{"compound": "MgCdSeTe", "space_group": "I212121", "method": "TPSS", "formation energy [eV/atom]": -0.80}
{"compound": "PtAu₂(0001) surface", "space_group": "P3̄m1, #164", "system": "14.1 Å film", "method": "DFT-LDA", "remark": "doubtful: it includes the strain energy of another functional's geometry", "surface energy [J/m2]": 1.42}